DFT results

V6MnIn in Pm-3, neutral V-on-Mn antisite, 32-atom cell, from the pure elements
functional: MACE-MPA-0 (machine-learned potential)
energy of formation: 0.5 eV

orthorhombic CsK2CdF5 in Immm, neutral Cd-site vacancy (V_Cd), 36-atom cell
functional: DD-r2SCANH
theoretical maximum gap around the Fermi energy: 6.666 eV
theoretical energy of the lowest unoccupied state relative to the highest occupied state: 1.628 eV
net spin magnetization integrated over the cell: 2 Bohr magnetons
largest on-site spin moment: 0.287 Bohr magnetons

Ag2ZnIn2S5 in Cm
functional: PET-OMAD-S (machine-learned potential)
B0: 63 GPa

Zr4TiC5 in I4/mmm
functional: PBEsol
formation energy: -0.9 eV/atom